First-principles data

FePd4Cu5 (P4/mmm) | r2SCAN | spectral reflectance R(λ) at 450 nm 60 % | spectral reflectance R(λ) at 550 nm 63 % | spectral reflectance R(λ) at 633 nm 62 % | spectral reflectance R(λ) at 650 nm 63 %
Nb2ZnIn (P4/mmm) | r2SCAN | spectral reflectance R(λ) at 450 nm 50 % | spectral reflectance R(λ) at 550 nm 49 % | spectral reflectance R(λ) at 633 nm 50 % | spectral reflectance R(λ) at 650 nm 51 %
Cu6TiNbS8 (P-4m2) | r2SCAN | spectral reflectance R(λ) at 450 nm 32 % | spectral reflectance R(λ) at 550 nm 24 % | spectral reflectance R(λ) at 633 nm 22 % | spectral reflectance R(λ) at 650 nm 22 %
Hf2NbTe (P4/mmm) | r2SCAN | spectral reflectance R(λ) at 450 nm 42 % | spectral reflectance R(λ) at 550 nm 51 % | spectral reflectance R(λ) at 633 nm 58 % | spectral reflectance R(λ) at 650 nm 58 %
Ca2Ir3PdAs4 (P-4m2) | r2SCAN | spectral reflectance R(λ) at 450 nm 38 % | spectral reflectance R(λ) at 550 nm 41 % | spectral reflectance R(λ) at 633 nm 53 % | spectral reflectance R(λ) at 650 nm 56 %
CeTcAsN (P4/nmm) | r2SCAN | spectral reflectance R(λ) at 450 nm 35 % | spectral reflectance R(λ) at 550 nm 45 % | spectral reflectance R(λ) at 633 nm 45 % | spectral reflectance R(λ) at 650 nm 46 %
WMoCo (Fddd) | r2SCAN | spectral reflectance R(λ) at 450 nm 57 % | spectral reflectance R(λ) at 550 nm 60 % | spectral reflectance R(λ) at 633 nm 61 % | spectral reflectance R(λ) at 650 nm 61 %
RhAgIn2 (P4/mmm) | r2SCAN | spectral reflectance R(λ) at 450 nm 47 % | spectral reflectance R(λ) at 550 nm 55 % | spectral reflectance R(λ) at 633 nm 58 % | spectral reflectance R(λ) at 650 nm 58 %
Y6Ru5In (Cmmm) | r2SCAN | spectral reflectance R(λ) at 450 nm 39 % | spectral reflectance R(λ) at 550 nm 44 % | spectral reflectance R(λ) at 633 nm 54 % | spectral reflectance R(λ) at 650 nm 56 %
LiScPdIn (F-43m) | r2SCAN | spectral reflectance R(λ) at 450 nm 46 % | spectral reflectance R(λ) at 550 nm 42 % | spectral reflectance R(λ) at 633 nm 52 % | spectral reflectance R(λ) at 650 nm 52 %
Ca2AuSi3 (Fmmm) | r2SCAN | spectral reflectance R(λ) at 450 nm 48 % | spectral reflectance R(λ) at 550 nm 43 % | spectral reflectance R(λ) at 633 nm 39 % | spectral reflectance R(λ) at 650 nm 38 %
AuSb2As2 (C2/m) | r2SCAN+rVV10 | spectral reflectance R(λ) at 450 nm 77 % | spectral reflectance R(λ) at 550 nm 76 % | spectral reflectance R(λ) at 633 nm 78 % | spectral reflectance R(λ) at 650 nm 77 %
CaAuAl4 (Cmcm) | r2SCAN | spectral reflectance R(λ) at 450 nm 64 % | spectral reflectance R(λ) at 550 nm 62 % | spectral reflectance R(λ) at 633 nm 61 % | spectral reflectance R(λ) at 650 nm 61 %
BaPdGe (P2_13) | r2SCAN | spectral reflectance R(λ) at 450 nm 49 % | spectral reflectance R(λ) at 550 nm 52 % | spectral reflectance R(λ) at 633 nm 48 % | spectral reflectance R(λ) at 650 nm 47 %
hcp Tl | r2SCAN | spectral reflectance R(λ) at 450 nm 82 % | spectral reflectance R(λ) at 550 nm 77 % | spectral reflectance R(λ) at 633 nm 78 % | spectral reflectance R(λ) at 650 nm 78 %
CaScMgIn (F-43m) | r2SCAN | spectral reflectance R(λ) at 450 nm 48 % | spectral reflectance R(λ) at 550 nm 47 % | spectral reflectance R(λ) at 633 nm 53 % | spectral reflectance R(λ) at 650 nm 55 %
SrRuAgP (P4/nmm) | r2SCAN | spectral reflectance R(λ) at 450 nm 37 % | spectral reflectance R(λ) at 550 nm 42 % | spectral reflectance R(λ) at 633 nm 52 % | spectral reflectance R(λ) at 650 nm 52 %
Mg2Ir2Al3 (C2/m) | r2SCAN | spectral reflectance R(λ) at 450 nm 46 % | spectral reflectance R(λ) at 550 nm 47 % | spectral reflectance R(λ) at 633 nm 49 % | spectral reflectance R(λ) at 650 nm 51 %
MgNi3Al9 (C2/m) | r2SCAN | spectral reflectance R(λ) at 450 nm 65 % | spectral reflectance R(λ) at 550 nm 65 % | spectral reflectance R(λ) at 633 nm 67 % | spectral reflectance R(λ) at 650 nm 67 %
TiW4Cr (C2/m) | r2SCAN | spectral reflectance R(λ) at 450 nm 55 % | spectral reflectance R(λ) at 550 nm 57 % | spectral reflectance R(λ) at 633 nm 57 % | spectral reflectance R(λ) at 650 nm 58 %
Ti3RhPdIn3 (P-6) | r2SCAN | spectral reflectance R(λ) at 450 nm 48 % | spectral reflectance R(λ) at 550 nm 54 % | spectral reflectance R(λ) at 633 nm 55 % | spectral reflectance R(λ) at 650 nm 56 %
CaMg3Ag2 (P63/mmc) | r2SCAN | spectral reflectance R(λ) at 450 nm 78 % | spectral reflectance R(λ) at 550 nm 74 % | spectral reflectance R(λ) at 633 nm 76 % | spectral reflectance R(λ) at 650 nm 76 %
SrPdCuZn (R3m) | r2SCAN | spectral reflectance R(λ) at 450 nm 51 % | spectral reflectance R(λ) at 550 nm 53 % | spectral reflectance R(λ) at 633 nm 61 % | spectral reflectance R(λ) at 650 nm 64 %
TiIrSe4 (C2/m) | r2SCAN+rVV10 | spectral reflectance R(λ) at 450 nm 38 % | spectral reflectance R(λ) at 550 nm 36 % | spectral reflectance R(λ) at 633 nm 42 % | spectral reflectance R(λ) at 650 nm 43 %